DFT results

Calculations on CH3C(O)OOH + SiHF(OH)2 → CH3COOH + SiF(OH)3 (in water) (solutes in molecular (undissociated) form, 1 M in pure water, implicit solvation only) with ωB97M-V/C-PCM//B3LYP-D4 (remark: checked against only a few measurements) yield a reaction free energy at 25 °C of -443.3 kJ mol⁻¹.

Calculations on the reaction RhCp(CO)2* + O* → RhCp(CO)* + CO2* on Rh(211) with harmonic transition-state theory on optB88-vdW//rev-vdW-DF2 (remark: the same calculation in rev-vdW-DF2 missed its lab check on barriers; a bond is so stretched that an adsorbate may be little more than its pieces; the saddle is only one stage's, and another may be higher; the barrier may be far too high, as the path may not begin at the reactant's lowest pose; DFT didn't follow the whole path) yield a log10 of the forward rate constant in s⁻¹ at 200 °C, per site at unit coverages of -3.9, a log10 of the forward rate constant in s⁻¹ at 300 °C, per site at unit coverages of -1.1 and a log10 of the forward rate constant in s⁻¹ at 400 °C, per site at unit coverages of 1.0.

Calculations on the band of the wag of SiH2 bonded to two Ge (one mode per cell) at the reacting site after the step SiH2(g) → SiH2* (at neighbouring atoms of two dimers in one row (bare Ge and bare Ge)) on silicon (001) (clean, 2x1 reconstruction) (A_cell = 2.4 nm²) with r²SCAN+rVV10 (remark: not checked against measurements; this method's intensities are noisy on Si and Ge, and weak ones by twofold or more; the product may have lower forms) yield an IIR per cell (E ⊥ surface) of 0.4 km/mol.

With r²SCAN on r²SCAN+rVV10 geometries, we obtain for an O atom (bonded to C, and to 2 Ru of the surface) of intact adsorbed HCHO on Ru(0001)-(2×2) with 0.25 ML of O in hcp sites (at a coverage of 0.99/nm²) an O Bader charge (ground state) of -0.96 e, a Bader charge of O with the core hole (hole charge included) of -0.68 e and a gain in QTAIM electron population of the adsorbate due to the core hole (exaggerates the charge transfer) of 0.77.